DFT results

We ran HSE on ZnAl2P2I2 (space group P1) (remark: doubtful: it includes the strain energy of another functional's geometry) and found that its energy relative to the C2 order with 50% unlike pairs is 11.94 meV/atom.